First-principles data

Q: What does r²SCAN+D3(BJ) give for a neutral Cd vacancy defect (site 4 of 4) in magnesium cadmium zinc oxide (MgCd2ZnO4) (Cm, #8) (cell size N_atoms = 32)?
A: The total spin magnetic moment of the cell is 2 μ_B and the maximum atom-resolved spin moment is 0.424 μ_B.

Task: estimate the HSE03 result for a neutral F vacancy defect (site 1 of 2) in rubidium palladium silver fluoride (Rb2PdAgF6) (I4/mmm, #139) (cell size N_atoms = 30) (remark: doubtful: the run may have ended in a false, metastable or unconverged electronic or spin state).
Answer: DOS within ~0.4 eV of EF 0.161 states/eV per atom

Task: estimate the PET-OMat-S (machine-learned potential) result for Y2ZrCo2 (Immm).
Answer: E_f -0.23 eV/atom

Q: What does hybrid DFT (HSE06) give for a neutral N vacancy (site 1 of 8) in Y3Sc5N8 (Pm) (32-atom cell)?
A: The computed width of the largest electronic gap close to EF is 0.540 eV and the computed energy separation between the highest filled and lowest empty states is 0.000 eV.